First-principles data

PET-OMat-S (machine-learned potential) run on Au2 Cu1 Ni1 Sn2 (Immm, orthorhombic) finished: volume = 18.2 Å³/atom
r2SCAN run on N1 Re3 (P-6m2, hexagonal) finished: lowest zone-center optical phonon frequency (negative if imaginary) = 126.8 cm-1